CoCl2(10-14) with one added CoCl2 unit, reaction Co(PEt3)* + 2 Cl* → CoCl2(PEt3)(g) at the added Co atom (originally bonded to 4 Cl), 1.49 nm² cell by r2SCAN+rVV10 (remark: not checked against measurements; another spin state is close in energy) → ΔE_des of the etch product 2.16 eV
unmodified (-111) face of monoclinic-phase HfO2, reaction Hf(acac)4* + 4 H* (on O) → Hf vacancy holding 4 H + Hf(acac)4(g) at a top Hf atom (originally bonded to 6 O), 1.31 nm² supercell by rev-vdW-DF2//r2SCAN+rVV10 (remark: not checked against measurements; a state may be metastable; crowded by its periodic images) → ΔE_des of the etch product 3.24 eV